| crystal | system | method | remark | isotropic hyperfine coupling constant of ⁶⁷Zn [MHz] | axial hyperfine parameter b(⁶⁷Zn) (where A∥ = a + 2b) [MHz] |
|---|---|---|---|---|---|
| diamond cubic Si | defect pair of a fluorine interstitial and zinc on a lattice site, charge +1, spin 1, about Cs symmetry, nucleus: Zn with 1 F at 2.09 Å and 3 Si at 2.42 to 2.44 Å, part of the defect, 2.44 Å from the atom with the most spin | r²SCAN on HSE06 geometries | the ground state is unsure; not fully relaxed; sensitive to the k-mesh; the isotropic part lacks core polarization | -24.1 | -5.16 |